Simulation summary

| compound | case | method | remark | surface stress along the cell's 3.77 Å edge (positive if tensile) [N/m] | surface stress perpendicular to the cell's 3.77 Å edge (positive if tensile) [N/m] | magnitude of the shear surface stress along the cell's 3.77 Å edge [N/m] |
|---|---|---|---|---|---|---|
| a free-standing (100) film of 8 cation layers cut from anatase (I41/amd) TiO2 | bare | r2SCAN+rVV10 | not checked against measurements | 2.41 | 1.10 | 0.00 |